We ran r2SCAN, from the elastic constants on tetragonal Mn$_7$Ni$_4$Al$_5$ (#99) and found that its longitudinal sound velocity v$_l$ (polycrystalline average) is 5.83 km/s, its S-wave velocity V$_S$ of the polycrystalline aggregate is 3.52 km/s and its elastic Debye temperature is 490 K.
We ran r2SCAN, from the elastic constants on orthorhombic NdCrB$_4$ (#65) and found that its longitudinal sound velocity v$_l$ (polycrystalline average) is 8.37 km/s, its S-wave velocity V$_S$ of the polycrystalline aggregate is 5.45 km/s and its elastic Debye temperature is 810 K.
When orthorhombic BaCd$_2$Sb$_2$ (#62) is calculated with r2SCAN, from the elastic constants, the longitudinal sound velocity v$_l$ (polycrystalline average) is 3.13 km/s, the S-wave velocity V$_S$ of the polycrystalline aggregate is 1.68 km/s and the elastic Debye temperature is 175 K.
We ran r2SCAN+rVV10, from the elastic constants on monoclinic CsTl$_3$Sn$_4$S$_6$ (#4) and found that its longitudinal sound velocity v$_l$ (polycrystalline average) is 2.18 km/s, its S-wave velocity V$_S$ of the polycrystalline aggregate is 1.07 km/s and its elastic Debye temperature is 108 K.
When Ti5Ni4CuGaGe4 (R3m) is calculated with r2SCAN, from the elastic constants, the longitudinal sound velocity v$_l$ (polycrystalline average) is 6.38 km/s, the S-wave velocity V$_S$ of the polycrystalline aggregate is 3.65 km/s and the elastic Debye temperature is 490 K.
When monoclinic HgBe$_5$I$_{12}$ (#5) is calculated with r2SCAN, from the elastic constants, the longitudinal sound velocity v$_l$ (polycrystalline average) is 1.92 km/s, the S-wave velocity V$_S$ of the polycrystalline aggregate is 1.12 km/s and the elastic Debye temperature is 103 K.
When tetragonal MgMnTeO$_6$ (#102) is calculated with r2SCAN, from the elastic constants, the longitudinal sound velocity v$_l$ (polycrystalline average) is 7.96 km/s, the S-wave velocity V$_S$ of the polycrystalline aggregate is 4.53 km/s and the elastic Debye temperature is 678 K.
When monoclinic titanium dioxide (#12) is calculated with r2SCAN, from the elastic constants, the longitudinal sound velocity v$_l$ (polycrystalline average) is 6.30 km/s, the S-wave velocity V$_S$ of the polycrystalline aggregate is 3.44 km/s and the elastic Debye temperature is 433 K. Experimentally, TiO2 (rutile, P42/mnm) has a longitudinal speed of sound of 9.27 km/s (polycrystal), a transverse speed of sound of 5.14 km/s (polycrystal) and a Debye temperature of 781 K (from elastic constants, averaged acoustic velocities).
We ran r2SCAN, from the elastic constants on tetragonal CaFeN (#123) and found that its longitudinal sound velocity v$_l$ (polycrystalline average) is 6.74 km/s, its S-wave velocity V$_S$ of the polycrystalline aggregate is 3.96 km/s and its elastic Debye temperature is 495 K.
We ran r2SCAN, from the elastic constants on orthorhombic Hf$_2$TaO$_2$N$_3$ (#63) and found that its longitudinal sound velocity v$_l$ (polycrystalline average) is 6.00 km/s, its S-wave velocity V$_S$ of the polycrystalline aggregate is 3.13 km/s and its elastic Debye temperature is 433 K.
When orthorhombic ZnGaSnAs$_3$ (#20) is calculated with r2SCAN+rVV10, from the elastic constants, the longitudinal sound velocity v$_l$ (polycrystalline average) is 4.68 km/s, the S-wave velocity V$_S$ of the polycrystalline aggregate is 2.67 km/s and the elastic Debye temperature is 303 K.
When tetragonal ZnGa$_2$GeN$_4$ (#111) is calculated with r2SCAN, from the elastic constants, the longitudinal sound velocity v$_l$ (polycrystalline average) is 7.44 km/s, the S-wave velocity V$_S$ of the polycrystalline aggregate is 4.21 km/s and the elastic Debye temperature is 612 K.
We ran r2SCAN, from the elastic constants on orthorhombic BeSiO$_3$ (#39) and found that its longitudinal sound velocity v$_l$ (polycrystalline average) is 8.24 km/s, its S-wave velocity V$_S$ of the polycrystalline aggregate is 5.04 km/s and its elastic Debye temperature is 750 K.
We ran r2SCAN, from the elastic constants on monoclinic KCaWReO$_8$ (#13) and found that its longitudinal sound velocity v$_l$ (polycrystalline average) is 3.84 km/s, its S-wave velocity V$_S$ of the polycrystalline aggregate is 2.07 km/s and its elastic Debye temperature is 278 K.
When CuBe2CoO4 (R-3m) is calculated with r2SCAN+U, from the elastic constants, the longitudinal sound velocity v$_l$ (polycrystalline average) is 8.32 km/s, the S-wave velocity V$_S$ of the polycrystalline aggregate is 4.55 km/s and the elastic Debye temperature is 735 K.